First-principles data

crystal  system  functional  remark  log10(net TOF / s⁻¹) at 150 °C, without competing reactions  log10(net TOF / s⁻¹) at 250 °C, without competing reactions  log10(net TOF / s⁻¹) at 350 °C, without competing reactions
amorphous HfO<sub>2</sub> surface with an OH density of 6.7 nm⁻²  reaction O-H* + Hf(MeCp)2Me(OMe) → O-Hf(MeCp)2Me* + MeOH (Hf(MeCp)2Me(OMe) = methoxo(methyl)bis(methylcyclopentadienyl)hafnium) at a full inhibitor layer of ethanol (bound by EtOH + OH* → C2H5O* + H2O; 5.9 per nm²), less one molecule per cell,, at a gas pressure of 10 Pa, in a 1.19 nm² simulation cell  transition-state theory on HSE06-D3(BJ)//r²SCAN+rVV10  not checked against measurements; a spectator ligand has slipped on or left its metal; one patch of a glass that a learned potential made; with estimated vibrations  -26.3  -22.1  -19.2